First-principles data

With r2SCAN+rVV10, we obtain for the reaction O-H* + Ti(NEt2)4 → O-Ti(NEt2)3* + HNEt2 (first ligand exchange) on hydroxylated anatase TiO2(001), OH_t density = 4.7 nm⁻² (t = terminal) (surface cell area 1.28 nm²) a zero-point vibrational contribution to the energy of reaction, from isolated reactants to isolated products of 0.04 eV.

With LAK on r2SCAN geometries, we obtain for an O atom (neighbours In at 2.10 Å (which has 5 O), In at 2.18 Å (5 O), In at 2.19 Å (3 O), In at 2.29 Å (5 O); 2.51 Å from the defect) at an O vacancy holding two H (charge 0; as two H on metals; the missing O was bonded to 4 In; nearest metals In at 2.1 Å, In at 2.2 Å, In at 2.4 Å, In at 2.9 Å and In at 3.9 Å) in amorphous In2O3 (a-In2O3) (remark: such values missed their lab check; a learned potential made the glass) a C_Q (e²qQ/h) of ¹⁷O of 1.49 MHz and an electric field gradient asymmetry parameter of 0.77.

Calculations on a Ca–N defect pair (Ca(Y)–N(O)) in cubic O3Y2 in Ia-3, #206 (charge state +2, S = 1, Y site with 6 O neighbors at 2.28 Å on average, approximate C1 symmetry) with r2SCAN on HSE06 geometries (remark: such values missed their lab check; not corrected for spin contamination) yield an axial ZFS D_SS from the spin-spin interaction alone of 37698 MHz and a magnitude of the zero-field splitting parameter E (spin-spin contribution only) of 261 MHz.

With r2SCAN+rVV10, we obtain for the reaction AlMe2* → AlMe* + Me* (further dissociation; following AlMe3 → AlMe2* + Me*; the grafted Al is bonded to three Pt of the surface) on bare Pt(111) (1.07 nm² cell) (remark: a ligand had already left the adsorbed group, unlike in the equation; its electronic state is in doubt; the initial surface has a lower form; the starting fragment isn't quite the equation's; the starting surface has a lower form) a ZPE contribution to the reaction energy ΔE of 0.04 eV.

With PBEsol on HSE06 geometries, we obtain for a Sc–vacancy defect pair (Sc(Al)–V(Al)) in w-AlN (charge -1, spin 1, about Cs symmetry, nucleus: Al with 4 N at 1.87 to 1.89 Å, 1.87 Å from the atom with the most spin, mean of 2 alike) (remark: the isotropic part lacks core polarization) an a_iso(²⁷Al) of -11.9 MHz and a ²⁷Al anisotropic hyperfine constant b (A∥ = a + 2b) of 0.42 MHz.

With transition-state theory on r2SCAN+rVV10, we obtain for the reaction WF5* → WF4* + F* (further dissociation; following WF6 → WF5* + F*; the grafted W is bonded to three O of the surface) on α-Al2O3(0001) with no adsorbates (surface cell area 1.37 nm²) (remark: not checked against measurements; a lower path may exist; the starting surface has a lower form) a log10(k/s⁻¹) at 100 °C of 11.7, a log10(k/s⁻¹) at 200 °C of 12.0, a log10(k/s⁻¹) at 300 °C of 12.1 and a log10(k/s⁻¹) at 400 °C of 12.2.

Calculations on gaseous InHFCl (name: chlorofluorohydridoindium) with G0W0@ωB97X-D3(BJ)//ωB97X-D3(BJ) (remark: not checked against measurements) yield a negative of the energy of occupied level 8 relative to vacuum, counted from the highest, degenerate levels grouped of 24.4 eV, a negative of the energy of occupied level 9 relative to vacuum, counted from the highest, degenerate levels grouped of 26.1 eV, a negative of the energy of occupied level 10 relative to vacuum, counted from the highest, degenerate levels grouped of 26.4 eV and a negative of the energy of occupied level 11 relative to vacuum, counted from the highest, degenerate levels grouped of 34.8 eV.

With r2SCAN on HSE06 geometries, we obtain for an As–Fe defect pair (As(N)–Fe(Ga)) in α-GaN (charge +2, spin 5/2, about Cs symmetry, nucleus: Ga with 3 N at 1.89 to 1.90 Å and 1 As at 2.42 Å, 4.0 Å from the atom with the most spin, mean of 2 alike) (remark: a state with opposed spins is lower; not HSE06's ground state; not a gapped ground state in this method) a ⁶⁹Ga quadrupole coupling constant of 43.6 MHz and a Voronoi atomic spin population ρ of 0.030 electrons.

With r²SCAN, we obtain for a Zn atom (bonded to 4 O; 3.96 Å from the defect) at interstitial H (charge -1; as H on metal; nearest metals Zn at 1.7 Å, Zn at 1.7 Å, Zn at 2.2 Å, Zn at 2.8 Å and Zn at 3.4 Å) in non-crystalline Ga-Zn oxide of metal composition Ga:Zn = 1:5 (remark: such values missed their lab check; a learned potential made the glass; usually not the lowest form at this charge) a ⁶⁷Zn C_Q of -17.9 MHz and an electric field gradient asymmetry parameter of 0.83.

Calculations on interstitial H in amorphous Ga-Sn oxide (Ga:Sn = 1:1) (charge -1, with H bonded to Sn at 1.72 Å, and 2.19 Å from the nearest O) with r²SCAN (remark: a learned potential made the glass; this method's wavenumbers just missed their lab check) yield a highest hydrogen mode frequency, harmonic of 1869 cm^-1 and a Bader charge of H of -0.37 e.

Calculations on missing O atom with 2 F atoms added, near the boundary of amorphous HfO2 on amorphous SiO2 (2.0 Å into the a-HfO2 from interface 1) with HSE06 (remark: one site in one model; the defect moves or rebonds away from this site; a lower structure may be missing; not checked against measurements) yield an energy change on passivation, atoms exchanged with F2 molecules, Fermi level at midgap of amorphous HfO2 (negative if exothermic) of -7.84 eV and an energy of the passivation reaction with 2 HF that releases H2 (negative = exothermic), E_F at midgap of amorphous HfO2 of -2.03 eV.

With ωB97M-V/C-PCM//B3LYP-D4, we obtain for Zn-O bond breaking in Zn(OH)(H2O)2-OGa(OH)2(H2O) by aqueous oxalic acid, (COOH)2, as a cluster model of an oxide of In, Ga, Zn or Sn (IGZO, ITO and the like) (3 additional explicit waters, etchant concentration 1 mol/L, via initial coordination of the entering group to the metal) (remark: this method missed its lab check; the metal has fewer neighbors than in many solids, so may react far more easily than its film; the metal may hold too few waters; ωB97M-V's barriers on metals are below measured ones; forms with a further bridge, which can be much lower, were left out) a largest free energy barrier at 25 °C measured from the reactants or any preceding minimum of 42.3 kJ mol⁻¹ and a log10 of the reaction rate per bond in 1/s from the Eyring equation at 25 °C with 1 M etchant of 5.4.

With r2SCAN ΔSCF on r2SCAN+rVV10 geometries, we obtain for an O atom (bonded to 2 O) of intact adsorbed O3 on bare In0.5Ga0.5As(110) (coverage 0.69 per nm²) (remark: its lab check passed, but had no case like this; the alloy is an ordered stand-in; at best metastable, as a reacted form is lower; less sure, as electrons probably drifted into a level that the hole pulls down) an O 1s BE (vs. E_vac of the adsorbate-free surface, one-point calibration to experiment) of 538.08 eV.

Calculations on a Se vacancy with added 2 F (charge 0; 1.3 Å into the monolayer WSe2 from the interface; nearest its centre are F at 1.0 Å, F at 1.4 Å and W at 2.6 Å) in a stack of a-HfO2 on monolayer WSe2 with PBEsol on HSE06+D3(BJ) geometries (remark: atoms' shifts narrowly missed their lab check; one small model of the interface) yield a defect-induced initial-state Se 3d CLS of a single atom at 3.7 Å from the centre of the defect of 0.21 eV, a defect-induced initial-state W 4f CLS of a single atom at 4.0 Å from the centre of the defect of 0.17 eV, a defect-induced initial-state O 1s CLS of a single atom at 4.1 Å from the centre of the defect of -0.23 eV, a defect-induced initial-state O 1s CLS of a single atom at 4.2 Å from the centre of the defect of -0.28 eV, a defect-induced initial-state W 4f CLS of a single atom at 4.4 Å from the centre of the defect of 0.16 eV and a defect-induced initial-state W 4f CLS of a single atom at 4.5 Å from the centre of the defect of 0.18 eV.

Calculations on Pca21-phase Hf0.5Zr0.5O2 doped with 3.12% La and 3.12% Gd (cation-site basis) and containing 1.56% compensating O vacancies (O-site basis) (zero stress, single Hf15Zr15LaGdO63 SQS, homogeneous polarization switching via Pbcm, O ions crossing the cation planes) with r²SCAN (remark: not checked against measurements) yield a ferroelectric switching energy barrier of 149.7 meV per formula unit, an E_reversed − E_initial (dopants fixed in place) of -3.5 meV per formula unit and a spontaneous polarization P_s (half the switched charge along c) of 67.0 μC/cm².

Calculations on an O atom (bonded to 2 In and 1 Ga; 3.12 Å from the defect) at an O vacancy holding two H (charge +2; as one H on metal and a hydroxyl; the missing O was bonded to 3 In and 1 Ga; nearest metals Ga at 1.8 Å, In at 2.2 Å, In at 2.5 Å, In at 2.8 Å and In at 3.6 Å) in amorphous In-Ga-Zn oxide (In:Ga:Zn = 10:1:1) with r²SCAN (remark: not checked against measurements; a learned potential made the glass; includes a lasting rearrangement of the glass; without the cell's charged background, about 0.2 eV higher per unit of positive charge; with the core hole its sign may differ) yield an initial-state O 1s core-level shift (CLS) from the mean O binding energy in the defect-free film of -0.20 eV and an initial-state chemical shift of the O 1s XPS binding energy from the same atom's defect-free value of -0.03 eV.